carbon (C) (Fd-3m, cubic), (Mg(C)–As(C)) defect complex, charge 0, spin 1/2, about C3v symmetry | DD-PBE0 on HSE06 geometries | combined contribution of all arsenic atoms to the net spin magnetisation: 0.24 electrons | combined contribution of all carbon atoms to the net spin magnetisation: 0.71 electrons | combined contribution of all magnesium atoms to the net spin magnetisation: 0.04 electrons
tetragonal perovskite PTO, Ce-on-Pb substitution | r2SCAN with HSE06 band edges (remark: less sure for a partly filled d or f shell; the host's gap is unsure; not checked against measurements) | (2+/+) defect level above the top of the valence band: 1.27 eV | (2+/+) defect level below the bottom of the conduction band: 1.79 eV
a shorted capacitor of polar (Pca21) Hf0.5Zr0.5O2 (001) between Mo(110) electrodes, 8 cation planes thick, ordered alloy, bcc Mo strained to fit the film, abrupt single-domain model, polarization counted from cubic fluorite, with 1 O added for each outermost cation at its top interface, polarized toward the top interface | r2SCAN+rVV10 (remark: not checked against measurements) | out-of-plane E-field in the film (negative if depolarizing): 0.0 MV/cm
C2* on O-precovered Ru(10-15), 8.9 O nm⁻², 1.35 nm² cell | rev-vdW-DF2 (remark: this method missed its lab check on clean surfaces; the layer rearranges into a higher form than its reference, and a lower one may exist; the search may have missed a lower arrangement of the layer) | formation energy referenced to gas-phase CH4 and H2: 3.25 eV | adsorption energy relative to that on the clean surface (positive = destabilized): 1.33 eV
gaseous Si(OMe)3(Me-amd), name: (N,N'-dimethylacetamidinato)trimethoxysilane | ωB97M-V without VV10//ωB97X-D3(BJ) (remark: not checked against measurements) | mean static electronic polarizability volume α′: 20.3 Å^3
reaction MoH2Cp2* → MoH2(Cp)* + (Cp)* on Si-terminated tetragonal MoSi2(112) precovered with 3.0 (Cp) per nm², 1.65 nm² cell | RPBE//rev-vdW-DF2 (remark: the saddle has no imaginary mode on a rigid slab; the search may have missed a lower arrangement of the layer; a lower path may have been missed; DFT didn't follow the whole path; the reactant is unbound in this method, so this means little) | barrier height from the adsorbed reactant to the transition state: 1.77 eV
amorphous In-Ga-Zn oxide (In:Ga:Zn = 2:1:2), In atom (bonded to 6 O; 2.63 Å from the defect) at interstitial H (charge -1; as a hydroxyl; nearest metals Ga at 2.3 Å, Ga at 2.5 Å, Ga at 2.6 Å, Zn at 2.6 Å and In at 2.6 Å) | r2SCAN (remark: not checked against measurements; a learned potential made the glass; metals trap two of the electrons, and in HSE06 such forms are almost never as stable as charge +1; includes a lasting rearrangement of the glass; without the cell's charged background, about 0.2 eV higher per unit of positive charge; with the core hole its sign may differ) | initial-state indium 1s core-electron binding energy minus its mean value in the film without defects: 0.01 eV | initial-state In 1s core-level binding energy shift relative to the same atom in the defect-free structure: 0.02 eV
the reaction Cu(P(CH3)3)(Cp)* → Cu(P(CH3)3)* + (Cp)* on Al-terminated θ-CuAl2(001) precovered with 16.4 H per nm², 1.83 nm² cell | harmonic transition-state theory on optB88-vdW//rev-vdW-DF2 (remark: the same calculation in rev-vdW-DF2 missed its lab check on clean surfaces' barriers; the saddle has no imaginary mode on a rigid slab; the surface itself rearranges; may include a further rebuilding of the surface; any barrier to entering the layer is left out; may be too fast, as any rise to the separated fragments isn't counted) | log10(reaction probability per collision from the gas) at 300 °C, site blocking by the layer ignored: 0.0